DFT results

TaN (#187), S bound to the N vacancy, S with 6 Ta and 8 N neighbors by PBEsol on rescaled r2SCAN geometries (remark: not checked against measurements; the small cell strains the interstitial, raising its energy) → binding energy of interstitial S to the vacancy (positive if they attract, without zero-point energy) 8.89 eV, binding energy of interstitial S to the vacancy (positive if they attract, with zero-point energy from r2SCAN) 8.89 eV
2×1-reconstructed Si(001) with all other surface sites terminated by H, reaction GeCl3* + H* → GeCl2* + HCl(g) (elimination from an adsorbed fragment; the group's Cl leaves with the other site's H) at the two atoms of one dimer (Si-GeCl3 and Si-H), 2.36 nm² surface cell by r2SCAN+rVV10 (remark: the saddle may be that of another motion) → change in the cell's outward dipole (at the transition state, from the surface before the step) -0.01 e Å, Hirshfeld charge of the reacting Si atom (at the transition state) -0.05 e, Hirshfeld charge of the reacting H atom (at the transition state) 0.02 e, Hirshfeld charge of the reacting Ge atom (at the transition state) 0.35 e, Hirshfeld charge of the reacting Cl atom (at the transition state) -0.19 e